When an isolated sheet of AsP (space group C2/m, no. 12) (3-layer slab) is calculated with vdW-DF, the ionisation energy is 4.77 eV.
We ran HSE06 on a (100)-oriented In₂GaAl₂As₅ surface (space group C2, no. 5) (18.5 Å thick layer) and found that its ionisation energy is 4.98 eV.
When a (112̄0)-oriented Cd₂HgO₃ surface (space group R3̄m, no. 166) (5.1 Å thick layer) is calculated with HISS+SOC, the ionisation energy is 6.33 eV.
When a (100)-oriented CuIn₂AsSe₂ surface (space group I4̄m2, no. 119) (8.4 Å thick layer) is calculated with PBEsol, the ionisation energy is 4.74 eV.